1. wurtzite GaN (P6₃mc), W at an interstitial site (Wᵢ), charge +2, spin 1, about Cs symmetry, nucleus: Ga with 4 N at 1.92 to 1.97 Å, 3.29 Å from the atom with the most spin, mean of 2 alike: r2SCAN on HSE06 geometries (remark: the isotropic part lacks core polarization; in a test radical the isotropic part was over 25% off the all-electron value) gallium-69 contact hyperfine constant 19.9 MHz, ⁶⁹Ga anisotropic hyperfine parameter b (A∥ = a + 2b) 1.04 MHz
2. ZB GaAs, H–B complex (Hᵢ–B_Ga), charge 0, spin 1/2, about C3v symmetry, nucleus: Ga with 4 As at 2.44 to 2.46 Å, 5.95 Å from the atom with the most spin, mean of 3 alike: HSE (remark: the isotropic part lacks core polarization) gallium-69 contact hyperfine constant 40.7 MHz, ⁶⁹Ga anisotropic hyperfine parameter b (A∥ = a + 2b) 3.66 MHz
3. beta-Ga2O3 (C2/m), Be on Ga's site next to Ti on Ga's site, charge +1, spin 1/2, on the Ga site with 4 O at a mean 1.84 Å and the Ga site with 6 O at a mean 2.00 Å, about Cs symmetry, nucleus: Ga with 4 O at 1.83 to 1.88 Å, 3.35 Å from the atom with the most spin, mean of 2 alike: PBEsol on HSE06 geometries (remark: the isotropic part lacks core polarization) gallium-69 contact hyperfine constant -11.7 MHz, ⁶⁹Ga anisotropic hyperfine parameter b (A∥ = a + 2b) 0.28 MHz